copper germanium telluride (Cu2GeTe3) (P1) by r²SCAN+rVV10 -> mean Bader charge (Cu) 0.19 e, mean Bader charge (Ge) 0.40 e, mean Bader charge (Te) -0.26 e
Tl3PaSe4 (Cmmm) by r²SCAN+rVV10 -> nearest neighbours (Pa–Se) 2.69 Å, nearest neighbours (Tl–Se) 3.17 Å